Calculated properties

With HISS + one-dimensional multiphonon theory with HSE06 coupling, we obtain for Bi at the Zr position in monoclinic zirconium dioxide (spin state with total moment 1 μB for defect charge 0 and 0 μB for defect charge -1) (remark: one charge is never the lowest (negative U); the host also self-traps holes; other routes probably dominate; such values missed their lab check badly, and real capture can be far faster) a σ$_p$(T = 300 K) for direct multiphonon capture of a hole at a defect of charge -1 of 1e-20 cm².
With DD-r2SCAN + one-dimensional multiphonon theory with HSE06 coupling, we obtain for the complex formed by an interstitial F atom and an interstitial H atom in wurtzite gallium nitride (total magnetic moment 1 μB for q = +1 and 0 μB for q = 0, metastable configuration at q = 0) (remark: the same atoms are lower as another defect; other routes probably dominate; such values missed their lab check badly, and real capture can be far faster) a direct nonradiative multiphonon electron capture cross section at room temperature, initial charge state +1 of 1.4e-19 cm².
Calculations on Pt at the Ti position in rutile titanium dioxide (spin state with total moment 2 μB for defect charge +2 and 1 μB for defect charge +1) with DD-r2SCAN + one-dimensional multiphonon theory with HSE06 coupling (remark: the spin is unsure; depends on the cell's size; the host also self-traps holes; such values missed their lab check badly, and real capture can be far faster) yield a σ$_p$(T = 300 K) for direct multiphonon capture of a hole at a defect of charge +1 of 2.6e-15 cm².
Calculations on interstitial F next to interstitial F in InGaZnO4 in P2/m (with its cations ordered, net spin 1 μB at charge -1 and 0 μB at charge -2, in a metastable form at charge -2) with r2SCAN + one-dimensional multiphonon theory with HSE06 coupling (remark: one charge is never the lowest (negative U); from an extrapolated curve; other routes probably dominate; near or past the s-wave limit, so it only shows fast capture; such values missed their lab check badly, and real capture can be far faster) yield a σ$_p$(T = 300 K) for direct multiphonon capture of a hole at a defect of charge -2 of 2.6e-14 cm².
Calculations on Ti at the Y position in bixbyite yttria (yttrium site having 6 oxygen neighbours, mean distance 2.28 Å, excess of spin-up over spin-down worth 0 μB at charge +1 and 1 μB at charge 0) with HISS + one-dimensional multiphonon theory with HSE06 coupling (remark: other routes probably dominate; such values missed their lab check badly, and real capture can be far faster) yield a direct nonradiative multiphonon electron capture cross section at room temperature, initial charge state +1 of 5.4e-17 cm².
Calculations on the complex formed by Ca at the Ga position and the O vacancy in beta-gallium(III) oxide (CN(Ga site) = 4 O at 1.84 Å on average, CN(O site) = 3 Ga at 1.91 Å on average, total moment 1 μ_B in the +2 charge state and 0 μ_B in the +1 charge state, using the metastable structure of the +1 charge state) with r2SCAN + one-dimensional multiphonon theory with HSE06 coupling (remark: one charge would lose its carrier to a band; other routes probably dominate; such values missed their lab check badly, and real capture can be far faster) yield a direct nonradiative multiphonon electron capture cross section at room temperature, initial charge state +2 of 6.8e-23 cm².
Calculations on the complex formed by Ga at the Hf position and the O vacancy in ordered Hf$_{0.5}$Zr$_{0.5}$O$_2$ in Pc (at an O site coordinated by 2 Hf and 1 Zr (mean distance 2.11 Å), magnetic moment 0 μB in charge state +1 and 1 μB in charge state 0, metastable configuration in charge state +1) with r2SCAN + one-dimensional multiphonon theory with HSE06 coupling (remark: one charge is never the lowest (negative U); the host also self-traps holes; such values missed their lab check badly, and real capture can be far faster) yield a σ$_p$(T = 300 K) for direct multiphonon capture of a hole at a defect of charge 0 of 3.3e-23 cm².
With r2SCAN + one-dimensional multiphonon theory with HSE06 coupling, we obtain for Cl at the Te position in zinc telluride (ZnTe) in F$\bar{4}$3m (spin state with total moment 1 μB for defect charge 0 and 0 μB for defect charge -1) (remark: one charge is never the lowest (negative U); one vibration describes it poorly; such values missed their lab check badly, and real capture can be far faster) a direct nonradiative multiphonon electron capture cross section at room temperature, initial charge state 0 of 4.7e-17 cm².
With r2SCAN + one-dimensional multiphonon theory with HSE06 coupling, we obtain for Ga on Si's site next to interstitial Ni in diamond cubic Si in Fd-3m (net spin 1 μB at charge 0 and 0 μB at charge -1) (remark: from an extrapolated curve; other routes probably dominate; such values missed their lab check badly, and real capture can be far faster) a σ$_p$(T = 300 K) for direct multiphonon capture of a hole at a defect of charge -1 of 1.7e-17 cm².
With DD-r2SCAN + one-dimensional multiphonon theory with HSE06 coupling, we obtain for Co on Si's site in 3C-SiC in F-43m (net spin 1 μB at charge 0 and 2 μB at charge -1, in a metastable form at charge -1) (remark: from an extrapolated curve; such values missed their lab check badly, and real capture can be far faster) a direct nonradiative multiphonon electron capture cross section at room temperature, initial charge state 0 of 4.2e-18 cm².
Calculations on the complex formed by Ti at the Hf position and an interstitial H atom in baddeleyite-type hafnia (total magnetic moment 0 μB for q = -1 and 1 μB for q = -2, metastable configuration at q = -2) with r2SCAN + one-dimensional multiphonon theory with HSE06 coupling (remark: one charge is never the lowest (negative U); the pair isn't bound at some charges; from an extrapolated curve; such values missed their lab check badly, and real capture can be far faster) yield a direct nonradiative multiphonon electron capture cross section at room temperature, initial charge state -1 of 2.4e-17 cm².
With r2SCAN + one-dimensional multiphonon theory with HSE06 coupling, we obtain for the complex formed by C at the Si position and an interstitial H atom in zinc-blende Si$_{0.5}$Ge$_{0.5}$ (ordered-alloy cell, spin magnetization 1 μB with defect charge 0 and 0 μB with defect charge -1, defect charge -1 taken in a metastable atomic arrangement) (remark: the same atoms are lower as another defect; such values missed their lab check badly, and real capture can be far faster) a direct nonradiative multiphonon electron capture cross section at room temperature, initial charge state 0 of 3e-14 cm².
With HSE06 + one-dimensional multiphonon theory, we obtain for an interstitial H atom in θ-aluminum oxide (spin state with total moment 1 μB for defect charge 0 and 0 μB for defect charge -1) (remark: one charge is never the lowest (negative U); from an extrapolated curve; such values missed their lab check badly, and real capture can be far faster) a direct nonradiative multiphonon electron capture cross section at room temperature, initial charge state 0 of 2.8e-14 cm², a direct nonradiative multiphonon electron capture cross section at T = 150 K, initial charge state 0 of 3.9e-14 cm², a direct nonradiative multiphonon electron capture cross section at T = 450 K, initial charge state 0 of 2.3e-14 cm², a direct multiphonon electron capture coefficient at room temperature for the defect in charge state 0 of 5.2e-07 cm³/s and a local Arrhenius activation energy of the electron-capture cross-section σ$_n$ at about 300 K, trap charge 0 before capture of -0.01 eV.
With HISS + one-dimensional multiphonon theory with HSE06 coupling, we obtain for Ir at the Ga position in zinc-blende gallium arsenide in F$\bar{4}$3m (spin state with total moment 0 μB for defect charge +2 and 1 μB for defect charge +1) (remark: such values missed their lab check badly, and real capture can be far faster) a σ$_p$(T = 300 K) for direct multiphonon capture of a hole at a defect of charge +1 of 2e-15 cm².
With HISS + one-dimensional multiphonon theory with HSE06 coupling, we obtain for the complex formed by N at the O position and an interstitial H atom in wurtzite zinc oxide in P6$_3$mc (spin state with total moment 1 μB for defect charge +3 and 0 μB for defect charge +2) (remark: one charge is never the lowest (negative U); the pair isn't bound at some charges; the repulsion is overstated; such values missed their lab check badly, and real capture can be far faster) a σ$_p$(T = 300 K) for direct multiphonon capture of a hole at a defect of charge +2 of 4.7e-21 cm².
With HSE06 + one-dimensional multiphonon theory, we obtain for C on O's site in hexagonal La2O3 in P-3m1 (net spin 0 μB at charge +4 and 1 μB at charge +3, in a metastable form at charge +4) (remark: one charge is never the lowest (negative U); from an extrapolated curve; other routes probably dominate; such values missed their lab check badly, and real capture can be far faster) a direct nonradiative multiphonon electron capture cross section at room temperature, initial charge state +4 of 8.6e-19 cm², a direct nonradiative multiphonon electron capture cross section at T = 150 K, initial charge state +4 of 1.3e-19 cm², a direct nonradiative multiphonon electron capture cross section at T = 450 K, initial charge state +4 of 4.8e-18 cm², a direct multiphonon electron capture coefficient at room temperature for the defect in charge state +4 of 9.9e-12 cm³/s and a local Arrhenius activation energy of the electron-capture cross-section σ$_n$ at about 300 K, trap charge +4 before capture of 0.10 eV.
Calculations on the complex formed by B at the Si position and O at the N position in beta-silicon nitride (nitrogen site having 3 silicon neighbours, mean distance 1.73 Å, excess of spin-up over spin-down worth 0 μB at charge 0 and 1 μB at charge -1) with DD-r2SCAN + one-dimensional multiphonon theory with HSE06 coupling (remark: one charge is never the lowest (negative U); such values missed their lab check badly, and real capture can be far faster) yield a direct nonradiative multiphonon electron capture cross section at room temperature, initial charge state 0 of 2.1e-14 cm².
With r2SCAN + one-dimensional multiphonon theory with HSE06 coupling, we obtain for Ir at the Ga position in cubic gallium phosphide (spin state with total moment 3 μB for defect charge -1 and 2 μB for defect charge -2) (remark: the spin is unsure; from an extrapolated curve; such values missed their lab check badly, and real capture can be far faster) a direct nonradiative multiphonon electron capture cross section at room temperature, initial charge state -1 of 1.1e-16 cm².
With HISS + one-dimensional multiphonon theory with HSE06 coupling, we obtain for As at the In position in zinc-blende indium phosphide in F$\bar{4}$3m (spin state with total moment 0 μB for defect charge +2 and 1 μB for defect charge +1) (remark: other routes probably dominate; such values missed their lab check badly, and real capture can be far faster) a σ$_p$(T = 300 K) for direct multiphonon capture of a hole at a defect of charge +1 of 1.4e-21 cm².
With HSE06 + one-dimensional multiphonon theory, we obtain for Bi on Hf's site in HfSiO4 in I41/amd (net spin 0 μB at charge +1 and 1 μB at charge 0) (remark: other routes probably dominate; depends on where the coupling is taken; such values missed their lab check badly, and real capture can be far faster) a σ$_p$(T = 300 K) for direct multiphonon capture of a hole at a defect of charge 0 of 6.1e-20 cm², a σ$_p$(T = 150 K) for direct multiphonon capture of a hole at a defect of charge 0 of 5.5e-20 cm², a σ$_p$(T = 450 K) for direct multiphonon capture of a hole at a defect of charge 0 of 9.1e-20 cm², a direct multiphonon hole capture coefficient at room temperature for the defect in charge state 0 of 3.7e-13 cm³/s and an apparent activation energy E$_σ$ for hole capture at charge 0, from the cross-section near 300 K of 0.02 eV.
With DD-r2SCAN + one-dimensional multiphonon theory with HSE06 coupling, we obtain for the complex formed by a P substitutional and a P substitutional in germanium-I (spin state with total moment 1 μB for defect charge +1 and 0 μB for defect charge 0) (remark: the pair isn't bound at some charges; other routes probably dominate; depends on where the coupling is taken; such values missed their lab check badly, and real capture can be far faster) a σ$_p$(T = 300 K) for direct multiphonon capture of a hole at a defect of charge 0 of 1.7e-21 cm².